CsClF6 (R-3m, rhombohedral)
functional: HSE06
theoretical largest gap near E_F: 4.312 eV
theoretical ε(lowest unoccupied) − ε(highest occupied): 4.312 eV